DFT results

HSE06 + spin-orbit coupling gives electrons in wurtzite ZnSe a Seebeck coefficient at 600 K (doping 1e+18 per cm³) of -331 μV/K, a Seebeck coefficient at 600 K (doping 1e+19 per cm³) of -151 μV/K and a Seebeck coefficient at 600 K (doping 1e+20 per cm³) of -44 μV/K. r2SCAN+rVV10 predicts that RbSnSe₂S in P1̄ has a rms displacement at 298 K (Se, a) of 0.146 Å, a rms displacement at 298 K (Se, b) of 0.190 Å, a rms displacement at 298 K (Se, c) of 0.163 Å, a rms displacement at 298 K (S, a) of 0.119 Å, a rms displacement at 298 K (S, b) of 0.194 Å and a rms displacement at 298 K (S, c) of 0.129 Å. r2SCAN + spin-orbit coupling gives holes in Zn₂SiTe₄ in I4̄2m a Seebeck coefficient at 600 K (doping 1e+18 per cm³) of 626 μV/K, a Seebeck coefficient at 600 K (doping 1e+19 per cm³) of 428 μV/K, a Seebeck coefficient at 600 K (doping 1e+20 per cm³) of 238 μV/K and a Seebeck coefficient at 600 K (doping 1e+21 per cm³) of 92 μV/K. HSE06 + spin-orbit coupling gives holes in YSb₃S₆ in P2₁/m a Seebeck coefficient at 900 K (doping 1e+18 per cm³) of 647 μV/K, a Seebeck coefficient at 900 K (doping 1e+19 per cm³) of 449 μV/K, a Seebeck coefficient at 900 K (doping 1e+20 per cm³) of 251 μV/K and a Seebeck coefficient at 900 K (doping 1e+21 per cm³) of 75 μV/K.